{"formula": "4H-silicon carbide", "sg": "No. 186", "case": "(Sc(Si) + H(i)) complex, 4H structure, net charge -2, Cs-symmetric geometry", "xc": "HSE06 at r²SCAN's lattice", "average H–Si bond length (3 bonds of the defect H, 96-site supercell, single k-point) [Å]": 1.847}